First-principles data

PBEsol run on spinel CdGa2O4 [Fd-3m], neutral Cd vacancy, 28-atom cell finished: average nearest-neighbor outward relaxation at the defect site = 0.041 Å, maximum host-atom displacement Δr_max = 0.065 Å
PBEsol run on Ti3AlC [Pm-3m], neutral Al vacancy, 35-atom cell finished: average nearest-neighbor outward relaxation at the defect site = 0.038 Å, maximum host-atom displacement Δr_max = 0.071 Å
PBEsol run on Al3NO3 [R-3m], neutral N vacancy, 56-atom cell finished: average nearest-neighbor outward relaxation at the defect site = -0.004 Å, maximum host-atom displacement Δr_max = 0.055 Å
r2SCAN run on MgCdS2 [I-42d], neutral cadmium vacancy, supercell of 32 atoms (remark: doubtful: the cell, or its vacuum, may be too small for this result) finished: average nearest-neighbor outward relaxation at the defect site = 0.356 Å, maximum host-atom displacement Δr_max = 0.367 Å
PBEsol run on Al2TaNbN4O2 [P1], neutral oxygen vacancy (next to 1 Al and 1 Ta), supercell of 30 atoms finished: average nearest-neighbor outward relaxation at the defect site = -0.224 Å, maximum host-atom displacement Δr_max = 0.329 Å
PBE run on Sr2ScVO6 [I4/m], neutral Sc-on-Sr antisite, 30-atom cell finished: average nearest-neighbor outward relaxation at the defect site = -0.059 Å, maximum host-atom displacement Δr_max = 0.696 Å
PBEsol run on In4AlAs2Sb3 [Cm], neutral antimony on the arsenic site (next to 3 Al and 1 In), supercell of 30 atoms finished: average nearest-neighbor outward relaxation at the defect site = 0.140 Å, maximum host-atom displacement Δr_max = 0.150 Å
PBEsol run on Sn3Ge2Si [P3m1], neutral silicon vacancy, supercell of 24 atoms finished: average nearest-neighbor outward relaxation at the defect site = -0.473 Å, maximum host-atom displacement Δr_max = 1.919 Å